Computed values

Compound & Space group & lab value & Method & Enthalpy of formation [eV atom⁻¹] \\
\hline
triclinic In8CAs7S31F & P1 & - & r2SCAN+rVV10 & -0.3 \\
orthorhombic ZnO & Immm & ZnO (P63mc): formation enthalpy -348 kJ/mol, or -1.8 eV/atom (298 K) & HSE06 hybrid DFT & -1.5 \\
chalcopyrite CuAlTe2 & - & - & r2SCAN+rVV10 & -0.4 \\
monoclinic ZnB6N6 & Cm & - & r2SCAN meta-GGA & -1.2 \\
orthorhombic LuGe & Cmcm & - & r2SCAN meta-GGA & -0.9 \\
trigonal ZnSeCl & P-3m1 & - & r2SCAN+rVV10 & -0.7 \\
monoclinic CuGa15As15At & Cm & - & r2SCANh & -0.4 \\
tetragonal Ba2NiF6 & I4/mmm & - & r2SCAN+U+rVV10 & -3.6 \\